Crystal, System, Functional, Remark, log10(R_W(110)/R_Si3N4) for uptake at 150 °C, log10(R_W(110)/R_Si3N4) for uptake at 250 °C, log10(R_W(110)/R_Si3N4) for uptake at 350 °C
clean W(110) vs. a-Si3N4 bearing 4.3 NH2/nm² and 4.3 NH/nm², "initial uptake of tetrakis(dimethylamido)hafnium after the inhibitor benzaldehyde (100 Pa; a layer with a one-molecule gap in each cell wherever it stays), precursor pressure of 10 Pa", transition-state theory on rev-vdW-DF2//r2SCAN+rVV10 (no better than guessing on published processes), "this method missed its lab check on sticking probabilities; first steps on ideal surfaces, not a film's selectivity; one patch of a glass that a learned potential made; the slab has a lower form; this approach missed its lab check on selectivity; uptake on W(110) may be too high", 3.5, 4.9, 5.5